Simulation summary

PBE run on trigonal TiNb2MoN4 (P-3m1, #164), carbon-for-nitrogen substitution (CN) (next to 3 Mo and 3 Nb), with 25% carbon finished: D(E) averaged from about 0.4 eV below to about 0.4 eV above E_F = 0.458 states/eV per atom
PBEsol run on SrAgNiAs2 (I-4m2), under +2% of biaxial strain in the (001) plane finished: D(E) averaged from about 0.4 eV below to about 0.4 eV above E_F = 0.395 states/eV per atom
HSE06+D3(BJ)-ATM run on Sc2VN3, slab cut parallel to the (10-10) plane, ≈8-Å-thick layer, film plane {211} in the underlying cubic frame, outermost Sc exchanged for In finished: theoretical E_gap = 0.00 eV
vdW-DF-C09 run on SrCa3Zn2W2O12 (P1) finished: mean atomic volume = 11.8 Å³/atom
PBEsol run on trigonal CoSe (cobalt(II) selenide) (P-3m1, #164) finished: a = 3.549 Å, c = 5.107 Å
PBEsol run on tetragonal GaAlP2 (I-42d, #122) finished: formation energy = -0.49 eV/atom
rigid-ion Morse (force field) run on tetragonal Ba3Sc2O6 (I4/mmm, #139), (1 0 1) surface, thickness t = 8.1 Å finished: surface energy σ = 0.87 J m⁻²
WC run on hcp iridium (P63/mmc, #194), (10-10) surface, thickness t = 9.4 Å (remark: doubtful: it includes the strain energy of another functional's geometry) finished: surface energy σ = 2.55 J m⁻²